Calculated properties

ferroelectric orthorhombic hafnium oxide, complex formed by a magnesium-on-hafnium substitution and a magnesium-on-hafnium substitution (Mg_{Hf}–Mg_{Hf}), charge -1, spin 1/2, about C1 symmetry, nucleus: O with 1 O at 1.33 Å, 1 Mg at 2.06 Å and 1 Hf at 2.30 Å, with the most spin
functional: r2SCAN on HSE06 geometries
remark: this charge is never the stable one; the electron may be partly the host's own; in a test radical the isotropic part was over 25% off the all-electron value
¹⁷O isotropic hyperfine coupling constant: -62.9 MHz
anisotropic ¹⁷O hyperfine coupling constant b (A∥ = a + 2b): -81.1 MHz

excess oxygen atom in a-MoN, averaged over cells, tunneling neglected
functional: PBEsol + harmonic transition-state theory on rescaled r2SCAN geometries and vibrations
remark: not checked against measurements; a most stable site has a host atom moved to another place, and a lower one may have been missed; an unconverged hop may be higher; mostly host atoms move at a saddle, so the prefactor is poor; leaves out a cell with no converged saddle; for H in metallic glasses such barriers are mostly above the measured ones; a learned potential made the glass; may be off by several orders of magnitude
base-10 logarithm of the diffusivity in m²/s at 25 °C: -48.2
base-10 logarithm of the diffusivity in m²/s at 100 °C: -39.8

pristine iridium (111) substrate, N atom (in C4H12N2Ti; bonded to 2 C and Ti) of the adsorbed product of the step Ti(NMe2)3* → Ti(NMe2)2* + NMe2* (earlier: Ti(NMe2)4 dissociates at its bond to NMe2), coverage = 0.98/nm2
functional: PBEsol ΔSCF on r2SCAN+rVV10 geometries
remark: not checked against measurements; the product may have lower forms
N 1s BE shift vs. N bonded to 2 C and Ti in Ti(NMe2)4(g) (adsorbate-free surface WF added): 0.44 eV

a-InGaZnO (In:Ga:Zn = 1:4:1), Zn atom (bonded to 4 O and 1 H; to 5 O without the defect; 1.84 Å from the defect) at interstitial H (charge -1; as H on metal; nearest metals Ga at 1.7 Å, Zn at 1.8 Å, Ga at 2.8 Å, Ga at 3.0 Å and Ga at 3.1 Å)
functional: DFT-r2SCAN
remark: not checked against measurements; a learned potential made the glass; usually not the lowest form at this charge; without the cell's charged background, about 0.2 eV higher per unit of positive charge; with the core hole its sign may differ
Zn 1s XPS binding energy shift (initial-state approximation) referenced to the mean of all Zn sites in the defect-free film: 0.11 eV
initial-state contribution to the Zn 1s binding energy shift, referenced to the same atom with no defect present: -0.19 eV

the reaction Ti(CH3)Cl3* → Ti(CH2)Cl3* + H* on Si-terminated C54-TiSi2(111) precovered with 8.8 CH3 per nm², 1.36 nm² cell
functional: r2SCAN+rVV10//rev-vdW-DF2
remark: the same calculation in rev-vdW-DF2 missed its lab check on clean surfaces' barriers; the surface itself rearranges; an adsorbed state may be short-lived; it may split as it lands; the layer rearranges into a higher form than its reference, and a lower one may exist; may include a further rebuilding of the surface
activation energy from the adsorbed reactant: 2.06 eV

non-crystalline In2O3, O atom (bonded to 4 In; 2.70 Å from the defect) at interstitial H (charge +1; as a hydroxyl; nearest metals In at 2.6 Å, In at 2.6 Å, In at 2.6 Å, In at 2.7 Å and In at 2.8 Å)
functional: DFT-r2SCAN
remark: not checked against measurements; a learned potential made the glass; without the cell's charged background, about 0.2 eV higher per unit of positive charge; with the core hole its sign may differ
O 1s XPS binding energy shift (initial-state approximation) referenced to the mean of all O sites in the defect-free film: 0.40 eV
initial-state contribution to the O 1s binding energy shift, referenced to the same atom with no defect present: 0.13 eV

β-gallium oxide, complex formed by a zirconium-on-gallium substitution and the gallium vacancy (Zr_{Ga}–V_{Ga}), on Ga bonded to 4 O at 1.84 Å on average and Ga bonded to 4 O at 1.84 Å on average, magnetization 1 μB per cell at charge +1 and 2 μB per cell at charge 0, not the lowest-energy form at charge +1
functional: DD-r2SCAN
remark: it has rearranged away from the named sites; one charge is never the lowest (negative U); may be a broken-symmetry spin state; the host also self-traps holes; its two charges lie on unlike sites; from an extrapolated curve; such barriers missed their lab check, and real ones can be far lower
E_b,p (classical, CC diagram, q = 0 before capture): 0.01 eV
Marcus-theory energy barrier to hole capture, initial charge 0: 0.02 eV

platinum dialuminide (PtAl2) [Fm-3m, #225], randomly placed Pt atoms on Al sites, 9% of Al sites, equivalent to 5.8 per 100 total lattice sites
functional: r2SCAN on PBEsol geometries
electronic density of states at the Fermi energy, N(E_F): 0.39 states/(eV atom)